Computed values

| Crystal | Symmetry | System | Method | Result |
|---|---|---|---|---|
| InAl4PAs4 | R3m | +1.5% uniaxial strain along [0001], other dimensions held | GGA-PBEsol | strain-induced change in total energy 2.226 meV/atom; uniaxial stress (tension positive) 2.021 GPa |
| InCu$_{2}$Ba | Pmma | - | r²SCAN | mean density of states in a window of roughly ±0.4 eV centred on E$_{F}$ 0.552 states/eV per atom; ω$_{max}$(Γ) of the simulation cell 202.2 cm⁻¹ |